Q: What does r²SCAN give for the (010) surface of SnSi2 (Imm2) (18.6 Å film, hydrogen-capped)?
A: The valence band maximum below the vacuum level is 4.6 eV.

Q: What does DFT-LDA give for a neutral S vacancy defect (Vac_S) (next to 3 Sn) in SnPtS₂Se₂ (P3m1) (24-atom cell, from the pure elements) (remark: doubtful: it includes the strain energy of another functional's geometry)?
A: The formation energy E_f is 1.7 eV.

Task: estimate the GGA-PBEsol result for CoIr (P4/mmm).
Answer: bulk elastic modulus 320 GPa

Q: What does DFT-LDA give for LiMoC₂ (R3̄m) (remark: doubtful: it includes the strain energy of another functional's geometry)?
A: The E_form is 0.6 eV atom⁻¹.

Task: estimate the r²SCAN result for a S-for-P substitution (S_P) (site 2 of 2) in B₅P₃As₂ (Imm2) (6.67% S).
Answer: unit-cell edge length a 3.284 Å, unit cell dimension b 16.38 Å, lattice constant c 4.620 Å, doped-site bond distance d_avg, averaged over the 4 nearest neighbours 2.019 Å and volume change per atom -0.034 %

Task: estimate the LAK result for HfZrTi₂Ge₂Si₆ (C2) (remark: doubtful: it includes the strain energy of another functional's geometry).
Answer: ΔH_mix relative to HfTiGeSi₃ (C2) and ZrTiGeSi₃ (C2) 0.177 meV per atom

Q: What does PBEsol+D3(BJ) give for GaAl₂As₃ (I4̄m2)?
A: The mean atomic volume is 22 Å³/atom.

Task: estimate the GGA-PBEsol result for BiInAsSb (R3m) (remark: doubtful).
Answer: average v_F 9.569 10⁵ m/s

Task: estimate the GGA-PBEsol result for Si₂GeN₄ (P2₁/m).
Answer: density 3.959 g/cm3, average nearest-neighbour interatomic distance 1.749 Å, unit-cell edge length a 7.742 Å, unit cell dimension b 2.965 Å, lattice constant c 7.773 Å and interaxial angle β in the conventional cell 119.6 °

Q: What does GGA-PBE give for the (010) facet of CaCdZn (Ima2) (12.0 Å film)?
A: The DOS near E_F (about ±0.2 eV) is 0.567 states/eV per atom.

Task: estimate the DFT-LDA result for the (101̄0) facet of 2H-AlP (16.6 Å film).
Answer: surface energy 1.0 J m-2

Q: What does GGA-PBEsol give for TiTaCN (R3m)?
A: The DOS near E_F (about ±0.4 eV) is 0.330 states/eV per atom.

Q: What does r2SCAN+D4 give for the (101̄0) facet of wurtzite HgTe (P6₃mc) (16.0 Å film)?
A: The calculated min. direct gap is 0.435 eV.
In the lab, bulk HgTe (zincblende, F-43m) shows a band gap of 0.0 eV (298 K, zero-gap, direct).

Task: estimate the GGA-PBE result for wurtzite LiBr (P6₃mc) (remark: doubtful: it includes the strain energy of another functional's geometry).
Answer: E_form -1.6 eV atom⁻¹
In the lab, LiBr (Fm-3m) shows a formation enthalpy of -1.815 eV/atom (298 K).

Task: estimate the r2SCAN+D3(BJ)-ATM result for neutral C in an interstitial position (Cᵢ) in ordered RuGe₀.₅Si₀.₅ (P2₁) (32-atom cell, from the pure elements) (remark: doubtful: it includes the strain energy of another functional's geometry).
Answer: formation energy E_f 3.4 eV

Q: What does GGA-PBE give for InAlO₃ (R3c)?
A: The elastic stiffness constant C33 is 239.5 GPa and the elastic stiffness constant C44 is 84.00 GPa.